Calculated properties

formula & symmetry & functional & result \\
\hline
PbSn$_2$GeBr$_8$ & P2/m & r2SCAN+rVV10 shifted to the HSE06 gap & refractive index at long wavelengths 2.39; electronic permittivity 5.71; refractive index at 589 nm 2.63; birefringence at long wavelengths 0.069; birefringence at 589 nm 0.175; onset of direct absorption at 1 per μm 2.54 eV \\
Rb2KZrOF5 & I4mm & r2SCAN shifted to the HSE06 gap & refractive index at long wavelengths 1.50; electronic permittivity 2.24; refractive index at 589 nm 1.51; birefringence at long wavelengths 0.078; birefringence at 589 nm 0.084; Abbe number 65 \\
Ba$_3$Bi(BO$_3$)$_3$ & R$\bar{3}$ & r2SCAN shifted to the HSE06 gap & refractive index at long wavelengths 1.87; electronic permittivity 3.50; refractive index at 589 nm 1.91; birefringence at long wavelengths 0.032; birefringence at 589 nm 0.038; Abbe number 34 \\
potassium copper palladium fluoride (K$_3$Cu$_2$PdF$_9$) & P4/mmm & r2SCAN shifted to the HSE06 gap & refractive index at long wavelengths 1.68; electronic permittivity 2.82; refractive index at 589 nm 1.73; birefringence at long wavelengths 0.036; birefringence at 589 nm 0.038; Abbe number 17 \\
thallium lead oxide (Tl$_2$PbO$_4$) & Fd$\bar{3}$m & r2SCAN shifted to the HSE06 gap & refractive index at long wavelengths 2.54; electronic permittivity 6.45; refractive index at 589 nm 3.25; onset of direct absorption at 1 per μm 2.29 eV; theoretical onset above band gap 0.17 eV; onset of direct absorption at 10 per μm 2.30 eV \\
MgNi2O4 & I41/amd & r2SCAN+U shifted to the HSE06 gap & refractive index at long wavelengths 2.39; electronic permittivity 5.71; refractive index at 589 nm 2.81; birefringence at long wavelengths 0.292; birefringence at 589 nm 0.051; onset of direct absorption at 1 per μm 2.20 eV \\
nickel cobalt iron fluoride (NiCoFeF$_6$) & P4$_2$nm & r2SCAN+U shifted to the HSE06 gap & refractive index at long wavelengths 1.55; electronic permittivity 2.41; refractive index at 589 nm 1.57; birefringence at long wavelengths 0.018; birefringence at 589 nm 0.019; Abbe number 58 \\
K4HgSb2 & R-3m & r2SCAN+rVV10 shifted to the HSE06 gap & refractive index at long wavelengths 2.43; electronic permittivity 5.90; refractive index at 589 nm 3.24; birefringence at long wavelengths 0.843; birefringence at 589 nm 1.863; onset of direct absorption at 1 per μm 2.00 eV \\
lanthanum nickel aluminum sulfide (La$_3$NiAlS$_7$) & P6$_3$ & r2SCAN shifted to the HSE06 gap & refractive index at long wavelengths 2.41; electronic permittivity 5.82; refractive index at 589 nm 2.53; birefringence at long wavelengths 0.012; birefringence at 589 nm 0.034; Abbe number 14 \\
Ca2[B3O4(OH)4]Cl & P21/c & r2SCAN shifted to the HSE06 gap & refractive index at long wavelengths 1.64; electronic permittivity 2.68; refractive index at 589 nm 1.65; birefringence at long wavelengths 0.036; birefringence at 589 nm 0.037; Abbe number 70 \\
Ca2HgBr6 & C2/m & r2SCAN+rVV10 shifted to the HSE06 gap & refractive index at long wavelengths 1.93; electronic permittivity 3.71; refractive index at 589 nm 1.99; birefringence at long wavelengths 0.037; birefringence at 589 nm 0.037; Abbe number 18 \\
Na$_5$AuO$_2$Se & P4/mmm & r2SCAN shifted to the HSE06 gap & refractive index at long wavelengths 1.85; electronic permittivity 3.41; refractive index at 589 nm 1.92; birefringence at long wavelengths 0.107; birefringence at 589 nm 0.122; Abbe number 16 \\
C$_{11}$H$_{18}$N$_8$O$_3$ & Pmn2$_1$ & r2SCAN+rVV10 shifted to the HSE06 gap & refractive index at long wavelengths 1.65; electronic permittivity 2.73; refractive index at 589 nm 1.68; birefringence at long wavelengths 0.167; birefringence at 589 nm 0.181; Abbe number 37 \\
sodium copper zirconium chloride (NaCuZrCl$_6$) & P$\bar{3}$1c & r2SCAN+rVV10 shifted to the HSE06 gap & refractive index at long wavelengths 1.91; electronic permittivity 3.65; refractive index at 589 nm 2.02; birefringence at long wavelengths 0.102; birefringence at 589 nm 0.187; onset of direct absorption at 1 per μm 2.72 eV \\
BaTaF7 & P21/c & r2SCAN shifted to the HSE06 gap & refractive index at long wavelengths 1.50; electronic permittivity 2.25; refractive index at 589 nm 1.51; birefringence at long wavelengths 0.020; birefringence at 589 nm 0.021; Abbe number 72 \\
KCuAuBr6 & P1 & r2SCAN+rVV10 shifted to the HSE06 gap & refractive index at long wavelengths 2.22; electronic permittivity 4.91; refractive index at 589 nm 2.83; birefringence at long wavelengths 0.758; birefringence at 589 nm 1.836; onset of direct absorption at 1 per μm 2.01 eV \\